Relaxed structures from a DFT study of Si on Ga's site at the P core of the 30° Shockley partial in GaP (F-43m)

They can include metastable forms and reference structures, such as a clean host or a free molecule. Learned potentials proposed many of the starting structures, and made any amorphous part.

The defect in the dipole's cell (Ga287P288Si, charge -1), relaxed in r2SCAN:
576
Lattice="20.6184 -18.908 0.9328 19.5518 18.908 -0.8187 0 0 15.4207" pbc="T T T"
P 12.018 9.043 -0.345
Ga 27.626 9.85 -0.275
P 16.53 5.893 -0.177
Ga 25.442 6.684 -0.196
P 18.745 9.037 -0.156
P 25.416 9.044 -0.2
Ga 14.262 9.823 -0.224
P 14.289 12.19 -0.198
Ga 16.583 3.532 -0.112
Ga 23.287 3.535 -0.093
P 23.226 5.895 -0.145
Ga 18.762 6.675 -0.144
Ga 20.974 9.824 -0.15
P 20.988 12.186 -0.114
Ga 16.531 12.971 -0.124
Ga 23.213 12.978 -0.144
P 23.273 15.338 -0.057
P 16.596 15.332 -0.04
Ga 18.838 16.133 -0.013
P 12.293 -0.408 0.105
Ga 14.5 0.389 0.052
Ga 25.827 -2.747 0.227
Ga 12.425 -2.747 0.289
P 30.427 -3.45 0.387
Ga 10.264 -5.904 0.475
Ga 30.409 -5.837 0.479
P 10.188 -3.523 0.529
P 8.064 -6.712 0.57
Ga 5.943 -2.756 0.677
Ga 32.695 -2.702 0.827
P 6.081 -0.401 0.821
Ga 3.882 0.406 0.913
P 39.625 -0.407 1.071
Ga 37.429 0.398 1.125
P 32.865 -0.355 1.23
P 4.079 2.767 1.157
Ga 6.348 3.53 1.228
P 6.392 5.899 1.322
Ga 33.164 3.604 1.442
P 33.201 5.954 1.475
Ga 8.646 6.656 1.494
P 10.942 2.664 1.628
P 30.952 2.888 1.608
Ga 28.759 6.735 1.609
P 28.743 9.082 1.629
Ga 10.896 9.857 1.557
Ga 13.181 3.497 1.734
P 13.15 5.871 1.658
P 26.56 5.906 1.722
Ga 15.39 6.666 1.736
P 15.384 9.033 1.716
Ga 24.311 9.829 1.739
P 17.722 2.748 1.834
P 24.406 2.749 1.837
Ga 19.945 3.532 1.845
Ga 26.614 3.543 1.774
P 19.887 5.893 1.79
Ga 22.111 6.679 1.782
P 22.089 9.041 1.774
Ga 17.621 9.819 1.768
P 17.643 12.183 1.804
P 24.314 12.193 1.774
Ga 19.876 12.975 1.822
P 28.886 -0.391 1.88
Ga 24.535 0.389 1.933
P 19.934 15.336 1.903
Ga 22.165 16.144 1.883
P 15.636 -0.397 1.994
P 22.324 -0.403 1.967
Ga 11.147 0.322 2.028
Ga 17.846 0.391 1.966
P 18.009 -16.141 2.123
Ga 20.234 -15.344 2.093
P 20.232 -3.543 2.101
Ga 15.765 -2.752 2.115
Ga 22.456 -2.761 2.105
P 20.297 -12.982 2.166
Ga 15.865 -12.181 2.221
Ga 22.53 -12.197 2.178
P 15.869 -9.824 2.242
P 22.551 -9.834 2.203
Ga 24.789 -9.056 2.246
Ga 18.09 -9.043 2.201
P 18.068 -6.685 2.182
P 24.78 -6.692 2.218
Ga 13.611 -5.908 2.248
Ga 20.291 -5.902 2.168
P 13.556 -3.552 2.193
P 26.974 -3.537 2.196
Ga 29.205 -2.71 2.237
Ga 30.937 0.63 2.24
Ga 11.415 -9.058 2.349
Ga 27.016 -5.9 2.287
P 29.282 -9.867 2.39
P 11.398 -6.702 2.362
P 31.535 -6.668 2.442
Ga 6.987 -5.953 2.527
Si 9.168 -2.789 2.485
P 7.04 -3.578 2.597
Ga 33.787 -5.912 2.652
P 33.84 -3.548 2.736
Ga 36.106 -2.777 2.828
P 2.764 -0.396 2.839
Ga 7.169 0.361 2.793
Ga 0.556 0.402 2.903
P 9.236 -0.636 2.968
P 36.331 -0.418 3.033
Ga 34.14 0.362 3.129
P 7.471 2.707 3.165
P 34.247 2.753 3.326
Ga 32.095 6.731 3.418
Ga 9.754 3.434 3.481
Ga 29.885 3.699 3.546
P 9.768 5.83 3.458
P 29.857 6.024 3.537
P 12.015 9.038 3.511
Ga 12.006 6.655 3.559
Ga 14.257 9.824 3.631
Ga 27.632 9.826 3.581
P 14.355 2.731 3.696
P 27.727 2.759 3.695
Ga 16.583 3.529 3.743
P 16.529 5.89 3.678
P 23.229 5.892 3.707
Ga 18.761 6.673 3.71
Ga 25.445 6.682 3.656
P 18.743 9.035 3.698
P 25.416 9.039 3.656
Ga 20.972 9.822 3.705
P 14.281 12.194 3.659
P 20.984 12.184 3.74
Ga 16.524 12.972 3.733
Ga 23.208 12.975 3.718
Ga 27.801 0.375 3.823
P 21.074 2.745 3.781
Ga 23.287 3.531 3.758
P 16.582 15.334 3.823
P 23.262 15.337 3.784
Ga 18.824 16.135 3.843
P 18.996 -0.4 3.893
P 25.607 -0.405 3.899
Ga 14.531 0.377 3.931
Ga 21.204 0.386 3.881
P 21.336 -16.137 4.012
Ga 23.579 -15.346 4.022
P 16.893 -3.546 4.04
Ga 19.107 -2.756 4.016
P 12.328 -0.406 4.007
Ga 16.903 -15.348 4.067
P 16.962 -12.983 4.132
P 23.644 -12.982 4.106
Ga 19.186 -12.196 4.101
P 19.201 -9.833 4.126
Ga 21.43 -9.049 4.126
P 21.413 -6.689 4.105
Ga 16.952 -5.902 4.107
Ga 23.645 -5.91 4.131
P 23.588 -3.551 4.056
Ga 12.451 -2.754 4.116
Ga 25.817 -2.756 4.089
Ga 25.89 -12.206 4.172
P 25.917 -9.836 4.189
Ga 14.758 -9.047 4.177
P 14.736 -6.693 4.161
P 28.172 -6.669 4.241
P 30.44 -3.446 4.237
P 12.541 -9.832 4.252
Ga 28.162 -9.05 4.291
Ga 10.29 -5.972 4.318
Ga 30.413 -5.835 4.332
P 10.239 -3.608 4.313
P 8.072 -6.732 4.439
Ga 5.928 -2.751 4.578
Ga 32.729 -2.733 4.669
P 6.045 -0.394 4.728
Ga 31.003 0.626 4.72
Ga 3.852 0.407 4.801
P 39.591 -0.403 4.926
Ga 37.386 0.398 4.999
P 4.069 2.768 5.018
P 33.051 -0.412 5.074
Ga 6.337 3.529 5.082
P 6.388 5.898 5.175
Ga 33.183 3.61 5.273
P 33.207 5.957 5.325
Ga 8.642 6.655 5.349
P 30.986 2.872 5.424
Ga 10.894 9.857 5.411
P 10.938 2.658 5.49
P 13.148 5.866 5.513
Ga 28.754 6.736 5.492
P 28.744 9.078 5.499
Ga 13.186 3.491 5.588
Ga 26.606 3.544 5.611
P 19.887 5.89 5.644
P 26.555 5.905 5.578
Ga 15.389 6.663 5.59
Ga 22.11 6.672 5.635
P 15.382 9.03 5.568
P 22.08 9.03 5.629
Ga 17.62 9.815 5.622
Ga 24.301 9.81 5.595
P 24.293 12.165 5.631
P 29.061 -0.341 5.726
P 17.732 2.747 5.686
P 24.399 2.747 5.692
Ga 19.952 3.531 5.699
P 17.64 12.177 5.656
Ga 19.871 12.97 5.675
Ga 22.153 16.139 5.735
P 15.708 -0.408 5.833
P 22.304 -0.406 5.833
Ga 17.898 0.391 5.813
Ga 24.505 0.387 5.811
P 19.926 15.331 5.751
P 17.997 -16.14 5.982
Ga 20.225 -15.343 5.95
P 20.292 -12.98 6.022
Ga 22.527 -12.194 6.033
P 18.067 -6.685 6.038
Ga 20.29 -5.903 6.024
P 13.57 -3.573 6.027
P 20.23 -3.545 5.958
P 26.994 -3.519 6.049
Ga 15.777 -2.764 5.961
Ga 22.452 -2.762 5.963
Ga 11.172 0.33 5.968
Ga 15.869 -12.178 6.073
P 15.87 -9.823 6.097
P 22.551 -9.83 6.058
Ga 24.79 -9.05 6.105
Ga 18.09 -9.042 6.056
P 24.785 -6.684 6.075
Ga 13.625 -5.928 6.097
Ga 27.025 -5.887 6.142
Ga 29.233 -2.678 6.086
P 29.28 -9.868 6.244
Ga 11.427 -9.096 6.198
P 11.425 -6.756 6.202
P 31.531 -6.668 6.298
Ga 6.956 -5.968 6.387
Ga 9.159 -2.884 6.358
Ga 33.782 -5.91 6.515
P 6.953 -3.623 6.468
P 33.826 -3.546 6.613
Ga 36.087 -2.765 6.692
P 2.715 -0.4 6.694
Ga 0.528 0.406 6.748
Ga 7.069 0.396 6.723
P 36.26 -0.399 6.919
P 9.16 -0.602 7.046
Ga 34.052 0.425 7.045
P 7.458 2.729 7.029
P 34.231 2.791 7.193
Ga 9.76 3.445 7.344
P 9.766 5.836 7.313
Ga 32.094 6.713 7.277
Ga 29.891 3.591 7.383
P 29.874 5.948 7.386
Ga 12.008 6.658 7.412
P 12.015 9.04 7.364
Ga 27.624 9.834 7.438
P 14.375 2.737 7.546
P 27.707 2.773 7.541
P 16.534 5.895 7.532
Ga 25.441 6.675 7.514
P 25.414 9.031 7.512
Ga 14.259 9.821 7.485
P 14.285 12.188 7.511
Ga 27.875 0.419 7.619
P 21.075 2.744 7.639
Ga 16.598 3.536 7.593
Ga 23.289 3.532 7.616
P 23.225 5.89 7.564
Ga 18.764 6.675 7.565
P 18.741 9.034 7.554
Ga 20.968 9.818 7.561
P 20.972 12.178 7.596
Ga 16.526 12.969 7.585
Ga 23.194 12.966 7.573
P 23.219 15.324 7.647
P 25.661 -0.393 7.728
Ga 14.626 0.39 7.746
P 16.586 15.33 7.668
Ga 18.825 16.133 7.695
P 12.469 -0.444 7.805
P 18.995 -0.401 7.764
Ga 21.198 0.385 7.75
P 21.33 -16.136 7.867
Ga 16.899 -15.341 7.928
Ga 23.572 -15.34 7.882
P 16.891 -3.549 7.9
P 23.593 -3.543 7.911
Ga 19.105 -2.758 7.874
Ga 25.824 -2.747 7.938
P 16.958 -12.977 7.991
P 23.64 -12.979 7.961
Ga 19.183 -12.192 7.958
Ga 25.89 -12.214 8.031
P 19.199 -9.829 7.983
P 25.917 -9.842 8.045
Ga 14.754 -9.053 8.036
Ga 21.429 -9.046 7.983
P 14.735 -6.698 8.023
P 21.413 -6.685 7.961
Ga 16.95 -5.906 7.967
Ga 23.646 -5.904 7.986
Ga 12.493 -2.805 7.974
P 12.539 -9.847 8.119
Ga 28.16 -9.052 8.146
P 28.169 -6.671 8.097
P 30.427 -3.449 8.097
Ga 10.321 -6.059 8.158
Ga 30.409 -5.836 8.189
P 10.347 -3.748 8.15
P 8.073 -6.734 8.288
Ga 5.874 -2.775 8.421
Ga 32.696 -2.701 8.537
P 5.917 -0.408 8.59
Ga 3.763 0.419 8.66
P 39.599 -0.406 8.777
Ga 37.41 0.4 8.831
P 32.869 -0.354 8.94
P 4.058 2.771 8.877
Ga 6.34 3.52 8.958
P 6.388 5.892 9.039
Ga 33.163 3.608 9.157
P 33.198 5.958 9.197
Ga 8.642 6.654 9.208
P 9.219 -0.614 9.337
P 10.989 2.688 9.33
P 30.951 2.889 9.32
Ga 28.758 6.729 9.321
P 28.746 9.073 9.342
Ga 10.895 9.857 9.266
Ga 13.215 3.522 9.437
P 13.163 5.888 9.364
P 26.559 5.902 9.434
Ga 15.4 6.676 9.445
P 15.387 9.039 9.425
Ga 24.304 9.818 9.448
P 17.732 2.749 9.543
P 24.405 2.747 9.549
Ga 26.613 3.54 9.486
P 19.888 5.892 9.5
Ga 22.11 6.675 9.492
P 22.083 9.033 9.484
Ga 17.622 9.821 9.479
P 17.636 12.182 9.514
P 24.302 12.174 9.48
Ga 19.867 12.97 9.534
P 28.887 -0.39 9.591
Ga 24.534 0.388 9.648
Ga 19.951 3.533 9.555
P 19.911 15.33 9.614
Ga 22.134 16.136 9.598
P 15.694 -0.403 9.706
P 22.323 -0.403 9.687
Ga 11.32 0.357 9.675
Ga 17.887 0.393 9.682
P 18 -16.139 9.834
Ga 20.224 -15.34 9.805
P 20.227 -3.542 9.818
Ga 15.786 -2.761 9.828
Ga 22.452 -2.76 9.819
P 20.292 -12.979 9.877
Ga 15.862 -12.178 9.935
Ga 22.525 -12.193 9.891
P 22.548 -9.831 9.914
Ga 18.087 -9.041 9.915
P 18.064 -6.683 9.9
P 24.778 -6.691 9.93
Ga 20.288 -5.901 9.882
P 13.589 -3.571 9.908
P 26.972 -3.536 9.907
Ga 29.205 -2.71 9.948
P 15.865 -9.822 9.96
Ga 24.787 -9.055 9.96
Ga 13.622 -5.926 9.96
Ga 27.015 -5.899 9.998
Ga 9.213 -2.896 10.034
Ga 30.939 0.629 9.952
P 29.28 -9.868 10.099
Ga 11.429 -9.096 10.07
P 11.426 -6.76 10.084
P 31.534 -6.668 10.151
Ga 6.964 -5.943 10.232
P 6.983 -3.596 10.293
Ga 33.787 -5.912 10.362
P 33.84 -3.549 10.447
Ga 36.106 -2.777 10.542
Ga 7.23 0.342 10.453
P 2.678 -0.404 10.563
Ga 0.498 0.407 10.621
P 36.33 -0.418 10.749
Ga 34.14 0.362 10.843
P 7.513 2.688 10.87
P 34.245 2.753 11.04
Ga 32.093 6.739 11.146
Ga 9.793 3.437 11.194
P 9.778 5.833 11.163
P 12.018 9.045 11.219
Ga 29.886 3.701 11.259
P 29.857 6.025 11.252
Ga 12.014 6.664 11.267
Ga 14.26 9.829 11.342
Ga 27.632 9.838 11.286
P 14.367 2.745 11.403
P 27.727 2.76 11.407
P 16.534 5.895 11.388
P 23.229 5.892 11.419
Ga 18.764 6.676 11.42
Ga 25.446 6.684 11.367
P 18.744 9.036 11.408
P 25.418 9.04 11.364
Ga 20.972 9.822 11.415
P 14.282 12.197 11.37
P 20.981 12.182 11.449
Ga 16.525 12.973 11.447
Ga 23.204 12.976 11.42
Ga 27.802 0.376 11.535
P 21.072 2.745 11.495
Ga 16.592 3.535 11.451
Ga 23.286 3.532 11.471
P 16.582 15.334 11.539
P 23.247 15.334 11.49
P 18.991 -0.398 11.626
P 25.607 -0.404 11.613
Ga 14.542 0.39 11.596
Ga 21.2 0.387 11.604
Ga 18.825 16.134 11.563
P 21.324 -16.135 11.724
Ga 23.569 -15.339 11.741
Ga 19.101 -2.755 11.737
P 12.355 -0.417 11.657
Ga 16.9 -15.347 11.78
P 16.961 -12.982 11.846
P 23.639 -12.978 11.818
Ga 19.183 -12.194 11.814
P 19.199 -9.831 11.839
Ga 21.428 -9.048 11.839
P 21.411 -6.687 11.818
Ga 16.946 -5.898 11.828
Ga 23.644 -5.909 11.843
P 16.885 -3.541 11.772
P 23.587 -3.549 11.768
Ga 12.453 -2.773 11.816
Ga 25.817 -2.755 11.801
Ga 25.889 -12.211 11.889
P 25.918 -9.839 11.9
Ga 14.753 -9.04 11.899
P 14.729 -6.685 11.891
P 30.44 -3.446 11.948
P 12.536 -9.821 11.996
Ga 28.162 -9.051 12.002
P 28.172 -6.67 11.951
Ga 10.297 -5.95 11.997
Ga 30.414 -5.836 12.042
P 10.277 -3.612 12
P 8.077 -6.723 12.134
Ga 5.911 -2.753 12.252
Ga 32.73 -2.734 12.38
P 6.028 -0.392 12.381
Ga 31.005 0.626 12.433
Ga 3.845 0.401 12.463
P 39.581 -0.405 12.659
Ga 37.38 0.397 12.722
P 4.075 2.761 12.718
P 33.053 -0.413 12.788
Ga 6.357 3.501 12.789
P 6.396 5.88 12.881
Ga 33.183 3.61 12.988
P 33.208 5.958 13.044
P 30.987 2.872 13.136
Ga 8.647 6.65 13.056
Ga 10.895 9.857 13.122
P 10.98 2.694 13.193
P 13.163 5.89 13.221
Ga 28.755 6.747 13.203
P 28.741 9.092 13.208
P 9.084 -0.542 13.264
Ga 13.201 3.522 13.295
Ga 26.606 3.549 13.323
P 26.557 5.912 13.29
Ga 15.399 6.676 13.3
Ga 22.109 6.674 13.346
P 15.39 9.04 13.279
P 22.083 9.033 13.339
Ga 17.626 9.822 13.334
Ga 24.303 9.819 13.301
P 24.301 12.175 13.333
P 29.063 -0.341 13.437
P 17.723 2.748 13.401
P 24.399 2.75 13.404
Ga 19.946 3.53 13.412
P 19.886 5.89 13.356
P 17.647 12.183 13.368
Ga 19.879 12.975 13.387
Ga 22.177 16.14 13.45
Ga 17.851 0.391 13.534
Ga 24.504 0.39 13.525
P 19.943 15.335 13.469
P 15.638 -0.395 13.559
P 22.303 -0.405 13.55
Ga 11.168 0.345 13.553
P 17.995 -16.141 13.694
Ga 20.223 -15.343 13.664
P 20.293 -12.981 13.734
Ga 22.526 -12.193 13.747
Ga 20.289 -5.902 13.738
P 20.228 -3.544 13.674
Ga 15.75 -2.751 13.69
Ga 22.451 -2.761 13.676
Ga 15.869 -12.176 13.788
P 15.869 -9.82 13.814
P 22.552 -9.83 13.769
Ga 24.791 -9.05 13.815
Ga 18.09 -9.04 13.771
P 18.066 -6.683 13.754
P 24.787 -6.684 13.784
Ga 13.604 -5.9 13.819
P 13.534 -3.545 13.772
P 26.995 -3.52 13.759
Ga 29.234 -2.678 13.796
Ga 11.409 -9.035 13.932
P 11.386 -6.675 13.945
Ga 27.026 -5.887 13.852
Ga 9.146 -2.738 13.926
P 29.282 -9.871 13.953
P 31.532 -6.668 14.009
Ga 6.961 -5.943 14.076
P 6.977 -3.603 14.14
Ga 33.783 -5.91 14.227
P 33.827 -3.546 14.325
Ga 7.26 0.376 14.338
Ga 36.089 -2.766 14.407
P 2.758 -0.399 14.398
Ga 0.56 0.402 14.464
P 36.262 -0.402 14.641
P 7.488 2.722 14.738
Ga 34.054 0.421 14.761
P 34.234 2.787 14.904
Ga 9.768 3.447 15.041
P 9.774 5.84 15.022
Ga 32.09 6.728 14.988
Ga 29.892 3.595 15.093
P 29.873 5.954 15.095
Ga 12.011 6.662 15.123
Ga 27.877 0.421 15.328
P 14.353 2.743 15.261
P 27.708 2.775 15.251
P 25.665 -0.393 15.438
P 21.071 2.745 15.351
P 18.971 -0.399 15.475
Ga 21.182 0.387 15.46
P 21.341 -16.138 15.574
Ga 16.902 -15.344 15.64
Ga 23.585 -15.346 15.584
P 16.881 -3.542 15.615
P 23.596 -3.544 15.62
Ga 19.097 -2.756 15.587
P 16.962 -12.98 15.701
P 23.646 -12.983 15.67
Ga 19.185 -12.194 15.67
Ga 25.896 -12.218 15.733
P 19.203 -9.831 15.693
Ga 14.75 -9.042 15.748
Ga 21.432 -9.047 15.693
P 14.724 -6.685 15.736
P 21.417 -6.686 15.671
Ga 16.943 -5.899 15.678
Ga 23.649 -5.905 15.695
P 12.531 -9.825 15.831
P 25.92 -9.844 15.752
P 28.17 -6.673 15.807
Ga 28.162 -9.054 15.855
